formula; symmetry; case; method; remark; result
Ca₂GeS₄; Ama2; Sn substitutional on Ge (Sn_{Ge}), 1 of 4 replaced; DFT (PBEsol); -; substitution energy E_sub 0.3 eV
LaMg₂Ca; Fm-3m; Sc substitutional on Ca (Sc_{Ca}), 1 of 8 replaced; DFT (PBEsol); -; substitution energy E_sub 0.3 eV
ZnIn2SnSb4; I-42m; (100) surface, 12.8 Å film; DFT (r2SCAN); -; ionization potential (IP) 5.0 eV
Ta3In; Pm-3n; neutral Ta-on-In antisite, 32-atom cell, Ta-rich; hybrid DFT (HSE06); doubtful: it includes the strain energy of another functional's geometry; formation enthalpy -1.1 eV
HfVSn2O8; Immm; -; PBEsol+SOC; -; magnetic moment 0.1 μB/atom
AuPd₃; I4/mmm; (100)-oriented surface, 3.9 Å thick film; v2-sregTM; -; DOS near EF (about ±0.2 eV) 1.907 states/eV per atom
NiNaF₃; Cmcm; neutral F-site vacancy (V_{F}) (site 1 of 2), 30-site supercell; hybrid DFT (HSE06); not the ground state; "calculated HOMO-LUMO energy gap ΔEHL 1.948 eV; net μ_spin per cell 11 Bohr magnetons; largest single-site spin moment (m_max) 1.787 Bohr magnetons"
AlCuIrRu; P4mm; (110)-oriented surface, 4.0 Å thick film; DFT (r2SCAN); -; DOS near EF (about ±0.2 eV) 1.098 states/eV per atom
YZrN2; P4/mmm; neutral Zr-on-Y antisite, 32-atom cell, from the pure elements; TPSS; doubtful: it includes the strain energy of another functional's geometry; formation enthalpy -0.2 eV
Fe₂SrO₆; P-31m; -; DFT (r2SCAN); -; "mh* (harmonic average over directions) 1.473 mₑ; Voigt–Reuss–Hill shear modulus 49.93 GPa; Young's modulus (Voigt–Reuss–Hill average) 130.9 GPa; C11 225.8 GPa; C12 97.57 GPa; C13 72.23 GPa"
Pd₈Ir; I4/mmm; -; DFT (PBEsol); -; "DOS near EF (about ±0.2 eV) 2.014 states/eV per atom; Voigt–Reuss–Hill shear modulus 68.76 GPa; Young's modulus (Voigt–Reuss–Hill average) 187.0 GPa; C11 330.9 GPa; C12 142.1 GPa; C13 192.5 GPa"
Nb5Si3; P63/mcm; Bi substituting for Si, 16.7% Bi; HSEsol+SOC; doubtful: the average over energy may be far from the value at the Fermi level itself, and can even change the other way; DOS near EF (about ±0.4 eV) 0.420 states/eV per atom
BaYB12; P4/mmm; O substituting for B (site 1 of 3), 1 in 24; r2SCAN+rVV10; -; DOS near EF (about ±0.4 eV) 0.071 states/eV per atom
In₂ZnLa₃; P4/mmm; -; WC; -; lowest zone-center optical phonon frequency (negative if imaginary) 58.05 1/cm
Zn₂CdMg₂S₅; I-4m2; (100)-oriented surface, 5.9 Å thick film; hybrid DFT (HSE06); -; ionization potential (IP) 6.6 eV
ordered Hf₀.₅Ti₀.₅Te₂; Imma; (110)-oriented surface, 8.3 Å thick film; DFT (r2SCAN); -; specific surface energy 0.4 J m⁻²
Ti5Co4Al; P4/mmm; (110) surface, 6.1 Å film; DFT (r2SCAN); doubtful; "DOS near EF (about ±0.2 eV) 0.581 states/eV per atom; spin polarisation in the vicinity of the Fermi level 1.59 %; largest single-site spin moment (m_max) 1.483 Bohr magnetons"
LaBaF₅; C2/c; Y substitutional on Ba (Y_{Ba}), 1 of 6 replaced; r2SCAN+D3(BJ); -; "net μ_spin per cell 1 Bohr magnetons; largest single-site spin moment (m_max) 0.090 Bohr magnetons"
Na5CuO2S; P4/mmm; Ag substituting for Cu, 1 in 4; DD-r2SCANH; -; "calculated largest energy gap near the Fermi level 4.388 eV; calculated HOMO-LUMO energy gap ΔEHL 4.388 eV"
LaGe; Cmcm; -; PET-OMat-S (machine-learned potential); -; ΔHf -0.9 eV/atom
Fe₅Ni₃; Cmmm; -; WC; -; calculated Eg 0.0 eV
ZnPdPtSc; I-4m2; neutral Sc-site vacancy (V_{Sc}), 32-site supercell; DFT (r2SCAN); -; "average outward displacement of the defect's nearest neighbors -0.070 angstrom; largest displacement of a host atom 0.122 angstrom"
Au₅Pd₆Fe; Cmmm; (010)-oriented surface, 11.9 Å thick film; DFT (r2SCAN); -; specific surface energy 1.3 J m⁻²
K2TiBr4I2; C2/m; (001) surface, 6.2 Å film; HSE12; -; ionization potential (IP) 6.9 eV
AlGaIn₂N₄; P-42m; Pb substitutional on Ga (Pb_{Ga}), 1 of 4 replaced; hybrid DFT (HSE06); doubtful; calculated largest energy gap near the Fermi level 1.291 eV
Cu₅Pt₂Ge; Pbam; Ag substitutional on Pt (Ag_{Pt}), 1 of 8 replaced; DFT (PBEsol); -; substitution energy E_sub 1.2 eV
SnGeSeS; Pc; -; r2SCAN+rVV10; -; volume 24 Å^3/atom
TiCrAgS₄; P2/m; neutral Cr-on-Ti antisite defect (Cr_{Ti}), relative to the pure elements, supercell of 28 atoms; DFT (r2SCAN); -; formation enthalpy 2.2 eV
YPd2Ge2; I4/mmm; (100) surface, 8.4 Å film; SCAN+rVV10; doubtful: it includes the strain energy of another functional's geometry; specific surface energy 1.6 J m⁻²
Al₃Cu₂Co; P3m1; (11-20)-oriented surface, 8.2 Å thick film; DFT-LDA; -; magnetic moment 0.1 μB/atom
Al₅InSb₆; P3m1; neutral Al-site vacancy (V_{Al}) (site 1 of 5), 48-site supercell; r2SCAN+rVV10; doubtful; net μ_spin per cell 0.999 Bohr magnetons
AgRh₃Sr₂Sb₄; P-4m2; -; hybrid DFT (HSE06); -; incompressibility 93 GPa